[r²SCAN] cubic ErS in Fm-3m, #225 (remark: not the ground state): DOS within ~0.2 eV of EF = 3.486 states/eV per atom, Fermi-surface average of vF = 0.710 10⁵ m/s, spin polarisation in the vicinity of the Fermi level = -93.10 %, maximum local spin moment = 2.450 Bohr magnetons
[r²SCAN] orthorhombic Au3Bi2Cu3 in Amm2, #38, using the Au3Cu3Sn2 cell parameters: DOS within ~0.2 eV of EF = 0.302 states/eV per atom
[WC] monoclinic CoHfPt2Si4 in Pm, #6: DOS within ~0.2 eV of EF = 0.366 states/eV per atom
[r²SCAN] FeI2, nanosheet: DOS within ~0.2 eV of EF = 0.975 states/eV per atom, spin polarisation in the vicinity of the Fermi level = -100 %, maximum local spin moment = 3.519 Bohr magnetons
[revPBE] cubic InPd3 in Pm-3m, #221: DOS within ~0.2 eV of EF = 0.772 states/eV per atom, Fermi-surface average of vF = 3.451 10⁵ m/s, E − E(I4/mmm, form 1) = 29.83 meV atom⁻¹
[PBE] tetragonal Ge2Sn3 in P4/mbm, #127, uniaxial ε_[110] = +1%, ε⊥ = 0: DOS within ~0.2 eV of EF = 0.497 states/eV per atom
[LDA] CuInF4 in R-3m (remark: doubtful): DOS within ~0.2 eV of EF = 0.376 states/eV per atom, spin polarisation in the vicinity of the Fermi level = -58.35 %
[PBE+D3(BJ)] Ti2VS4Se2 in P3m1, -1% biaxial strain in the (0001) plane: DOS within ~0.2 eV of EF = 0.356 states/eV per atom, spin polarisation in the vicinity of the Fermi level = 11.13 %, maximum local spin moment = 0.818 Bohr magnetons, strain energy per atom = 1.520 meV atom⁻¹, average in-plane normal stress (+ tensile, − compressive) = -1.196 GPa
[r²SCAN] LiAg2Al in P4/mmm: DOS within ~0.2 eV of EF = 0.236 states/eV per atom, Fermi-surface average of vF = 12.85 10⁵ m/s
[TPSS] IrTe2 in C2/m, -1% biaxial strain in the (001) plane: DOS within ~0.2 eV of EF = 0.217 states/eV per atom
[LDA] rhombohedral AgFe in R-3m, #166, (10-10) plane strained biaxially by +1.6%, remaining dimensions unchanged: DOS within ~0.2 eV of EF = 1.015 states/eV per atom, Fermi-surface average of vF = 3.597 10⁵ m/s, spin polarisation in the vicinity of the Fermi level = -69.10 %, maximum local spin moment = 2.788 Bohr magnetons
[PBE] hexagonal MgSc7 in P-6m2, #187, -2.4% (0001) biaxial strain: DOS within ~0.2 eV of EF = 1.871 states/eV per atom
[PBE] monoclinic Ag2Al5Cu2Rh in Cm, #8, shear strain of +3% between the [001] and [010] directions: DOS within ~0.2 eV of EF = 0.262 states/eV per atom, strain energy per atom = 2.071 meV atom⁻¹, τ_shear = 1.409 GPa
[PW91] WRu2Co3 in P3m1: DOS within ~0.2 eV of EF = 1.152 states/eV per atom, spin polarisation in the vicinity of the Fermi level = -1.92 %, maximum local spin moment = 1.240 Bohr magnetons
[PBE] orthorhombic MoW6 in Fmmm, #69, -2% (010) biaxial strain: DOS within ~0.2 eV of EF = 0.486 states/eV per atom, strain energy per atom = 23.14 meV atom⁻¹, average in-plane normal stress (+ tensile, − compressive) = -11.73 GPa
[revPBE] orthorhombic AlO6Si2 in C222, #21: DOS within ~0.2 eV of EF = 0.688 states/eV per atom